ωB97M-V//ωB97X-D3(BJ) predicts that gaseous InMe(SMe)⁺ (cation of: (methanethiolato)(methyl)indium) has a multiplicity of the electronic ground state of 1.

RPBE//rev-vdW-DF2 gives SiBrI* → SiBr* + I* on the Si-terminated (10-11) surface of hexagonal MoSi2 (remark: the surface itself rearranges; the saddle has no imaginary mode on a rigid slab; the barrier may be too low, as DFT didn't follow the whole path) an activation energy from the adsorbed reactant of 0.23 eV.

rev-vdW-DF2 gives the reaction SiClCH3* → SiCH3* + Cl* on Ni(111) (remark: not checked against measurements) a ΔE of reaction with adsorbates at infinite separation of -0.50 eV.

DD-r2SCAN predicts that oxygen-site sulfur in monoclinic HfO2 (at the O site with 3 Hf neighbors (average distance 2.08 Å), spin moment 0 μB in the +6 charge state and 1 μB in the +5 charge state, with the +5 charge state in a metastable structure) (remark: it has rearranged away from the named sites; the same atoms are lower as another defect; one charge is never the lowest (negative U); an unsure charge correction; the host also self-traps holes; such values missed their lab check) has a vertical optical emission energy, defect to valence band, charge +5 before capture of 0.42 eV and an E_abs for hole photoemission to the valence band from q = +6 (vertical) of 4.95 eV.

r²SCAN gives an In atom (bonded to 6 O; 3.66 Å from the defect) at interstitial H (charge -1; as H on metal; nearest metals Zn at 1.7 Å, Zn at 1.7 Å, Zn at 2.9 Å, In at 2.9 Å and Zn at 3.1 Å) in In-Zn-O in the amorphous phase (In:Zn at. ratio 1:3) (remark: not checked against measurements; a learned potential made the glass; usually not the lowest form at this charge; without the cell's charged background, about 0.2 eV higher per unit of positive charge; with the core hole its sign may differ) an initial-state contribution to the In 1s binding energy shift from the average over In atoms in the defect-free film of 0.31 eV and an initial-state contribution to the In 1s binding energy shift, referenced to the same atom with no defect present of -0.02 eV.

r2SCAN + Landauer transport gives Si at the Σ11 [1-10] symmetric tilt grain boundary with (113) boundary plane in fcc Al (substitutional (Al replaced), solute loading 2.52 atoms per nm²) (remark: this method missed its lab check on pure metals' clean boundaries; may not be converged) a solute contribution to the specific grain boundary resistance of 0.012 fΩ m², an area-specific resistance of 0.359 fΩ m², a mean electron reflectance of 34.0 % and an area-normalised Landauer conductance, G/A of 0.9490 ×10¹⁵ S/m².

RPBE predicts that HCl adsorbed on bare Ti(0001) (coverage 0.84 per nm², reacted: split into Cl (on Ti) and H (on Ti), 1 Cl-H bond opened) (remark: the slab's magnetism is unchecked) has a shortest bond length between an Cl atom of the adsorbate and an Ti atom of the surface of 2.54 Å.

harmonic transition-state theory on RPBE//rev-vdW-DF2 predicts that the reaction SiH4* + Br* → SiH3* + HBr* on Si-terminated ZrSi2(021) (axes c < a < b) (remark: a lower path, on which other bonds change too, may exist) has a log10 of the forward reaction rate per site in s⁻¹ at unit coverages and 200 °C of -4.1, a log10 of the forward reaction rate per site in s⁻¹ at unit coverages and 300 °C of -1.1, a log10 of the forward reaction rate per site in s⁻¹ at unit coverages and 400 °C of 1.0 and a log10 of the backward rate constant in site⁻¹ s⁻¹ at 300 °C and unit coverages of 4.8.

PBEsol gives polar orthorhombic Hf0.5Zr0.5O2 (space group 29) with a cation-site Ce fraction of 6.25% ((111) film, εxx = εyy = -1%, single SQS cell (Hf15Zr15Ce2O64)) (remark: not checked against measurements) a mean static dielectric constant at fixed strain of 24.9, a static dielectric constant perpendicular to the film plane at constant strain of 25.7, an average ion-clamped dielectric constant ε∞ of 5.50, a clamped static relative permittivity along a (long axis) of 21.7, a constant-strain static dielectric constant, b-axis component of 27.0 and an εc at fixed strain (static, polar axis) of 25.9.

scalar-relativistic r2SCAN predicts that the Na–Ga pair (neutral atoms, isolated) (lowest-lying state found, rV(r)/(Z_1Z_2) in atomic units) (remark: not checked against measurements) has an interatomic screening function at 1 Å separation of 0.0111, an interatomic screening function at 1.1 Å separation of 0.00775, an interatomic screening function at 1.2 Å separation of 0.00556, an interatomic screening function at 1.3 Å separation of 0.00409, an interatomic screening function at 1.4 Å separation of 0.00307 and an interatomic screening function at 1.5 Å separation of 0.00233.

optB88-vdW//rev-vdW-DF2 gives SiBr4 on Si-terminated NbSi2(10-12) (remark: the same calculation in rev-vdW-DF2 missed its lab check on binding energies) a ΔG_ads (harmonic approximation, 200 °C, 10 Pa) of 0.65 eV, a ΔG_ads (harmonic approximation, 300 °C, 10 Pa) of 0.90 eV and a ΔG_ads (harmonic approximation, 400 °C, 10 Pa) of 1.15 eV.

PW6B95-D3(BJ)//ωB97X-D3(BJ) gives the gas-phase addition Nb((CH3)3CN)(N(CH3)2)3 + HCl → Nb((CH3)3CNH)(N(CH3)2)3Cl (remark: not checked against measurements) a singlet TS enthalpy relative to isolated reactants (T = 298 K) of -35.4 kJ mol⁻¹.